With AM05, we obtain for SnAu in Pm-3m, #221 a DOS near E_F (about ±0.2 eV) of 0.428 states/eV per atom and a mean carrier speed at the Fermi energy of 12.22 10⁵ m/s.

Calculations on AlZnMg6 in Pm-3, #200 with r2SCAN+D3(BJ) (remark: doubtful) yield a DOS near E_F (about ±0.2 eV) of 0.298 states/eV per atom.